Computed values

We ran hybrid DFT (HSE06) on a (001)-cut slab of barium tin oxide Ba₂SnO₄ (t ≈ 13 Å, outermost Ba atoms replaced with Pb) and found that its calculated electronic band gap is 3.54 eV.

When the (110) surface of RbInS2 [I-42d] (10.4 Å film) is calculated with vdW-DF-C09, the calculated electronic band gap is 2.13 eV.

When the (100) monoclinic hafnium zirconium nitride HfZr₂N₃ surface [C2/m, monoclinic] (20.6 Å slab) is calculated with rev-vdW-DF2, the calculated electronic band gap is 0.00 eV.

We ran PBE+D3(BJ) on rhombohedral scandium chloride ScCl₃ [R3̄, rhombohedral] and found that its calculated electronic band gap is 3.64 eV.

We ran DFT-PBEsol on the (112̄0) hexagonal Mn-Fe compound MnFe₃ surface [P6̄m2, hexagonal] (7.3 Å slab) (remark: doubtful) and found that its calculated electronic band gap is 0.00 eV.

We ran HSE06@PBE on Cs₂AgInCl₆ double perovskite and found that its calculated electronic band gap is 2.41 eV.

We ran HSEsol on the (112̄0) rhombohedral Al₂PAs surface [R3m, rhombohedral] (11.8 Å slab) and found that its calculated electronic band gap is 1.70 eV.

When the (110) orthorhombic hafnium tin sulfide HfSnS₄ surface [Imma, orthorhombic] (7.7 Å slab) is calculated with DFT-PBEsol, the calculated electronic band gap is 0.90 eV.